Calculations on Br substituting for Se (site 1 of 2) in Pd3AgSe6 [R3] (1 in 24) with DFT (PBEsol) (remark: doubtful) yield an energy of substitution of -0.17 eV.
Calculations on tin on the magnesium site in ordered MgIn4.5Ga0.5 [#123] (1 out of 4) with r2SCAN+rVV10 yield an energy of substitution of 0.51 eV.